With r2SCAN, we obtain for SnNb2O6 (C2/c) a hole mass (harmonic mean over directions) of 0.966 m_e.

Calculations on Ca3AsClBr2 (P4/mmm) with HLE16 yield a hole mass (harmonic mean over directions) of 0.567 m_e.

Calculations on AsN9 (R-3) with MVS yield a hole mass (harmonic mean over directions) of 3.297 m_e.

Calculations on K2TeI6 (I4/m) (at the lattice parameters of K2TeAt6) with r2SCAN yield a hole mass (harmonic mean over directions) of 0.899 m_e.

With LMBJ, we obtain for ScBiO4 (Cmmm) (at 6 GPa) a hole mass (harmonic mean over directions) of 2.062 m_e.

Calculations on C8H8Br4 (P2_1/c) with MS1 yield a hole mass (harmonic mean over directions) of 1.628 m_e.

With rVV10, we obtain for C12H16NiO2S8 (P-1) (remark: doubtful) a hole mass (harmonic mean over directions) of 1.748 m_e.

Calculations on CN2OSe2 (P2_12_12_1) (at 1 GPa) with rev-vdW-DF2 yield a hole mass (harmonic mean over directions) of 3.169 m_e.

With r2SCAN, we obtain for KAgC2N2 (R-3m) ([1-100] axis strained by -3%, remaining dimensions unchanged) a hole mass (harmonic mean over directions) of 2.522 m_e, an energy relative to the unstrained cell of 1.368 meV/atom and a uniaxial stress, positive in tension of -0.363 GPa.

Calculations on Pb5S2SeTe2 (I4mm) (at 2 GPa) with LDA yield a hole mass (harmonic mean over directions) of 0.207 m_e.

Calculations on BaHTeI (P6_3mc) with PBEsol+D3(BJ) yield a hole mass (harmonic mean over directions) of 1.137 m_e.

With r²SCAN+rVV10, we obtain for C3H6N10O3 (P1) (at 2 GPa) a hole mass (harmonic mean over directions) of 1.755 m_e.

Calculations on Ca3YNP2 (Immm) (under uniaxial strain of -1.5% in the [001] direction) with PBEsol yield a hole mass (harmonic mean over directions) of 0.249 m_e, an energy relative to the unstrained cell of 2.232 meV/atom and a uniaxial stress, positive in tension of -2.158 GPa.

Calculations on rhombohedral BiFeO3 ([0001]–[11-20] shear strain: +3.6%) with r2SCAN (remark: doubtful) yield a hole mass (harmonic mean over directions) of 1.817 m_e.

With r2SCAN, we obtain for LiP3O8 (C2/m) a hole mass (harmonic mean over directions) of 1.733 m_e.

With r2SCAN, we obtain for Na3AsS4 (Pmn21) (remark: doubtful) a hole mass (harmonic mean over directions) of 2.554 m_e.